Computed values

fcc Cu; GFN1-xTB (tight binding); G_VRH: 17.60 GPa; polycrystalline Young's modulus (Hill): 48.85 GPa; elastic constant C11: 86.32 GPa; elastic constant C12: 65.28 GPa; elastic constant C44: 24.85 GPa; polycrystalline Poisson's ratio ν (Hill average): 0.387; vs expt.: shear modulus = 44 GPa (approximate), Young's modulus = 120 GPa (fcc), C11 = 170 GPa (fcc), C12 = 121.4 GPa (cubic, single crystal, 298 K), C44 = 75 GPa (single crystal, 300 K), Poisson's ratio = 0.34 (fcc, 298 K)
BiSbTl2 (space group P-4m2); SevenNet-l3i5 (machine-learned potential); G_VRH: 4.12 GPa; polycrystalline Young's modulus (Hill): 11.72 GPa; elastic constant C11: 29.13 GPa; elastic constant C12: 21.92 GPa; elastic constant C13: 23.76 GPa; elastic constant C33: 31.44 GPa
Zr2PtCu (space group P4/mmm); SevenNet-l3i5 (machine-learned potential); G_VRH: 27.13 GPa; polycrystalline Young's modulus (Hill): 76.14 GPa; elastic constant C11: 152.3 GPa; elastic constant C12: 120.2 GPa; elastic constant C13: 122.8 GPa; elastic constant C33: 143.4 GPa
BrCsKNO8 (space group I-4m2); SevenNet-0 (machine-learned potential); G_VRH: 6.24 GPa; polycrystalline Young's modulus (Hill): 16.76 GPa; elastic constant C11: 33.92 GPa; elastic constant C12: 13.82 GPa; elastic constant C13: 10.48 GPa; elastic constant C33: 25.48 GPa
AlAsB4P4 (space group Imm2); MACE-MPA-0 (machine-learned potential); G_VRH: 62.19 GPa; polycrystalline Young's modulus (Hill): 157.8 GPa; polycrystalline Poisson's ratio ν (Hill average): 0.269; HV (empirical estimate): 9.391 GPa; polycrystalline longitudinal sound velocity: 7.710 km s⁻¹; transverse acoustic velocity vT in polycrystalline form: 4.336 km s⁻¹
Hf3InN4 (space group Pm-3m); PET-OMat-S (machine-learned potential); G_VRH: 115.5 GPa; polycrystalline Young's modulus (Hill): 295.0 GPa; elastic constant C11: 434.4 GPa; elastic constant C12: 114.3 GPa; elastic constant C44: 92.56 GPa; polycrystalline Poisson's ratio ν (Hill average): 0.278
Hg3Se8Zn5 (space group P3m1); Stillinger-Weber (force field); G_VRH: 24.03 GPa; polycrystalline Young's modulus (Hill): 63.68 GPa; elastic constant C11: 103.9 GPa; elastic constant C12: 48.11 GPa; elastic constant C13: 39.25 GPa; elastic constant C33: 88.43 GPa
CaCdZn10 (space group P6/mmm); MACE-MPA-0 (machine-learned potential); G_VRH: 18.19 GPa; polycrystalline Young's modulus (Hill): 49.09 GPa; elastic constant C11: 72.54 GPa; elastic constant C12: 43.27 GPa; elastic constant C13: 38.90 GPa; elastic constant C33: 107.6 GPa